Within DFT-HSE06, a Fe-for-Ga substitution adjacent to a Cl-for-O substitution in β-Ga2O3 (space group C2/m) (charge +1, spin 5/2, on the O site with 3 Ga at a mean 1.91 Å and the Ga site with 6 O at a mean 2.00 Å, about C1 symmetry, nucleus: Cl with 2 Ga at 2.27 to 2.40 Å and 1 Fe at 2.40 Å, part of the defect, 2.4 Å from the atom with the most spin) is found to have a ³⁵Cl quadrupole coupling constant of -14.9 MHz, an asymmetry of the EFG tensor of 0.78, a spin-up minus spin-down electron count in the atom's Voronoi cell of 0.061 electrons, a s-projected spin magnetization within the atom's PAW sphere of 0.005 electrons, a Np↑ − Np↓ in the atom's PAW sphere of 0.048 electrons and a d-projected spin magnetization within the atom's PAW sphere of 0.001 electrons.

Within r2SCAN on HSE06 geometries, a Cl-for-C substitution adjacent to an As-for-Si substitution in 4H-SiC (4H polytype, charge -1, spin 1/2, on the hexagonal site of C and the hexagonal site of Si, about C1 symmetry, nucleus: Cl with 2 Si at 2.12 to 2.40 Å, part of the defect, 2.4 Å from the atom with the most spin) is found to have a ³⁵Cl quadrupole coupling constant of -23.3 MHz and a spin-up minus spin-down electron count in the atom's Voronoi cell of 0.019 electrons.